When BaSi₃P₂S₄ (No. 5) (wavelength: 2090) is calculated with at 2090 nm, r2SCAN carried to HSE06's gap by Miller's rule, the largest effective nonlinear optical coefficient d_eff under phase matching at 2090 nm is 14.12 pm/V, the phase-matched second-harmonic figure of merit d_eff²/n³ at a fundamental wavelength of 2090 nm is 14.35 pm²/V², the powder SHG coefficient at 2090 nm is 13.59 pm/V and the max. d_SHG (all polarizations parallel, λ = 2090 nm) is 23.03 pm/V.